Within HSE, Ba2Fe3O8 (space group P-1) is found to have a sizes of the largest moments within atomic spheres (Fe) of 3.30 μB and a sizes of the largest moments within atomic spheres (O) of 0.12 μB. KTl2MnBr6 (space group P-1) was studied in HSE, where its sizes of the largest moments within atomic spheres (Mn) equals 3.96 μB. CuGeTeO6 (space group C2/c, #15) was studied in HSE, where its sizes of the largest moments within atomic spheres (Cu) equals 0.80 μB. Within HSE, K2Ni2TeO6 (space group C2/m, #12) is found to have a sizes of the largest moments within atomic spheres (Ni) of 1.71 μB. RbPb2CeCl8 (space group P2/m, #10) was studied in HSE, where its sizes of the largest moments within atomic spheres (Ce) equals 0.98 μB. Fe4OF7 (space group Cmc21, #36) was studied in HSE, where its sizes of the largest moments within atomic spheres (Fe) equals 3.90 μB and its sizes of the largest moments within atomic spheres (O) equals 0.12 μB. Fe(NH3)2PO4 (space group Pnma) was studied in HSE, where its sizes of the largest moments within atomic spheres (Fe) equals 4.06 μB. K5UBr8 (space group I-4, #82) was studied in HSE, where its sizes of the largest moments within atomic spheres (U) equals 2.82 μB. Tm2V2O7 pyrochlore was studied in HSE (remark: 4f moments left out), where its sizes of the largest moments within atomic spheres (V) equals 0.82 μB. FeCr4F12 (space group Immm, #71) was studied in HSE, where its sizes of the largest moments within atomic spheres (Fe) equals 3.60 μB and its sizes of the largest moments within atomic spheres (Cr) equals 2.80 μB. Within HSE, Tl3Mo10O30 (space group C2/m) is found to have a sizes of the largest moments within atomic spheres (Mo) of 0.17 μB. NaCdZnF6 (space group P42nm, #102) was studied in HSE, where its sizes of the largest moments within atomic spheres (Zn) equals 0.24 μB and its sizes of the largest moments within atomic spheres (F) equals 0.20 μB. Within HSE, Cr6O11 (space group P-1, #2) is found to have a sizes of the largest moments within atomic spheres (Cr) of 2.20 μB and a sizes of the largest moments within atomic spheres (O) of 0.30 μB. Within HSE, Na2LiUO4 (space group I4/mmm, #139) is found to have a sizes of the largest moments within atomic spheres (U) of 0.82 μB. LiCrF4 (space group I41md, #109) was studied in HSE, where its sizes of the largest moments within atomic spheres (Cr) equals 2.39 μB. Within HSE, KPbCo2Cl8 (space group R-3) is found to have a sizes of the largest moments within atomic spheres (Co) of 2.63 μB, a sizes of the largest moments within atomic spheres (Cl) of 0.12 μB and a sizes of the largest moments within atomic spheres (Pb) of 0.12 μB.